DFT results

r²SCAN predicts that vacancy-assisted Zn migration in pentatitanium trisilicide (Ti5Si3) (space group P63/mcm) (on the Ti sublattice, in a pair with one Ti vacancy) has a magnetic moment of Zn in the lowest-energy state of 0.0 μB, a relaxation volume in the lowest-energy state of -6.6 Å^3, a closest Zn-Si contact in the lowest-energy structure of 2.54 Å and a closest Zn-Ti contact in the lowest-energy structure of 3.03 Å. r²SCAN predicts that interstitial Zn diffusion in titanium disilicide (TiSi2) (space group Fddd) (lattice parameters a < b < c) has a m_Zn at the TS of 0.0 μB, a relaxation volume ΔV_rel at the transition state of 20.4 Å^3, a d_min(Zn-Si) at the TS of 2.21 Å and a d_min(Zn-Ti) at the TS of 2.48 Å.